Computed values

According to r²SCAN+rVV10, the (001) surface of Ta3Nb2 in C2/m (5.1 Å film) has a work function of 3.92 eV.
According to BLYP, Sc3Pb in I4/mmm has a formation energy of -0.24 eV/atom.
According to PBEsol, a neutral Mg vacancy in MgAlB4 in Immm (24-atom cell, from the pure elements) has a formation energy of 2.18 eV.
Experiment gives bulk TaN (ε, hexagonal B35) a band gap of 0 eV (a metal, no gap). According to vdW-DF-C09, a (10-10) slab of tantalum mononitride (TaN) in P6_3/mmc (7.5 Å thin film) has a calculated band gap of 0.00 eV.
According to revPBE, Ba2CuHgS4 in P4/mmm (remark: doubtful) has a density of states within about 0.4 eV of the Fermi level of 0.123 states/eV per atom.
At the PET-OMAD-S (machine-learned potential) level, In4GaP2Sb3 in Cm shows a formation energy of -0.12 eV/atom.
At the r²SCAN+rVV10 level, a (11-20) slab of PbSnSTe in R3m (6.5 Å thin film) (remark: doubtful: it includes the strain energy of another functional's geometry) shows a surface energy of 0.52 J/m2.
According to r2SCAN, a Bi_{Sn} center in tin monophosphide (SnP) in P-3m1 (1/18 substitution) has a density of states within about 0.4 eV of the Fermi level of 0.203 states/eV per atom.
According to PBE, As substituting for Si (next to 5 Si and 5 Ti) in Ti2GeSi3 in C2 (8.33% As) has a density of states within about 0.4 eV of the Fermi level of 0.341 states/eV per atom.
At the PBEsol level, ordered TiSi0.5Ge1.5 in P2/c shows a mean distance from Si to its 10 nearest neighbours of 2.723 Å.
According to r2SCAN, a neutral H_{i} center in KHgAs in P6_3/mmc (24-site supercell) has a largest shift of a host atom of 0.119 Å.
According to PBE, a neutral Vac_{Al} center (site 2 of 4) in InAl2N3 in Cm (36-site supercell) has a net spin moment of the cell of 3.001 μB.